* Ge3Si5 (P3m1), -1.5% biaxial strain in the (0001) plane: LDA average volume per atom 20.2 A^3/atom
* SnSSe, sheet, on the lattice of WSSe: HSEsol theoretical bandgap 0.00 eV
* Sc7InN8 (P2/m): PET-OMat-S+D3(BJ) (machine-learned potential) frequency of the lowest Γ-point optical mode (negative values denote imaginary frequencies) 117.3 cm-1
* HfZrS2Se2 (P-3m1), +3% uniaxial strain along [1-100]: PBE+D3(BJ) a-axis lattice constant 3.753 Å, c 11.72 Å, ρ 5.812 g/cc, average nearest-neighbor distance ⟨dNN⟩ 2.613 Å, d_min(Se–first shell) 2.660 Å, maximum first-shell Se–neighbour separation r_max 2.683 Å
* BeZnO2 (Pmn2_1): HSE06@PBE theoretical bandgap 4.08 eV
* Fe4Pt (I4/mmm): PET-OMat-S (machine-learned potential) (remark: without LO-TO splitting) top zone-centre optical mode 281 cm-1
* PbS (Fm-3m), on the lattice of PbSe: PBEsol Poisson's ratio (Hill) 0.212, longitudinal sound velocity vl (polycrystalline) 3.263 km s⁻¹, transverse sound velocity vt of the polycrystalline aggregate 1.973 km s⁻¹, θD from the mean sound velocity 212.7 K; vs lab value: unstrained PbS (Fm-3m): Poisson's ratio 0.267 (isotropic-solid value), longitudinal speed of sound 3450 m/s (300 K, ultrasonic pulse-echo), Debye temperature 228 K; unstrained PbS (NaCl type, Fm-3m): transverse speed of sound 1.91 km/s
* tetragonal PbTiO3 (P4mm), +3.6% biaxial strain in the (100) plane: PBEsol (remark: doubtful) c 4.337 Å; vs lab value: unstrained PbTiO3 (tetragonal perovskite type, P4mm): a = 3.896, c = 4.136 Å
* GaAsP2Se6 (P2_1): HSE06@PBE theoretical bandgap 1.15 eV
* ZrTe5, sheet: PBEsol a-axis lattice constant 3.975 Å, unit-cell parameter b 13.64 Å, average nearest-neighbor distance ⟨dNN⟩ 2.882 Å, thickness t measured between outermost atomic centres 5.177 Å
* chalcopyrite CdSiAs2: SevenNet-l3i5 (machine-learned potential) average volume per atom 24.8 A^3/atom
* CrFeB8 (C2/m): PW91 electronic DOS in a window of about ±0.2 eV centered on the Fermi energy 0.116 states/eV per atom
* ZrO2 (P4_2/nmc): HSE06@PBE theoretical bandgap 6.06 eV; vs lab value: band gap 5.8 eV (tetragonal)
* beta-tin Ge (I4_1/amd): PET-OMAD-S (machine-learned potential) bulk modulus B 77 GPa; vs lab value: Ge (Fd-3m): bulk modulus 75.2 GPa (single crystal, 298 K, from single-crystal stiffnesses)
* Si6CGe5 (P3m1), +0.8% biaxial strain in the (0001) plane: GFN1-xTB (tight binding) electronic DOS in a window of about ±0.4 eV centered on the Fermi energy 0.096 states/eV per atom, ΔE vs. the undeformed cell 1.538 meV/atom, ⟨σ∥⟩ (tension positive) 1.483 GPa
* Ba2YInSe5 (Cmc2_1), +1% biaxial strain in the (001) plane, other dimensions held: r²SCAN average nearest-neighbor distance ⟨dNN⟩ 2.820 Å, d_min(Ba–first shell) 3.286 Å, maximum first-shell Ba–neighbour separation r_max 3.880 Å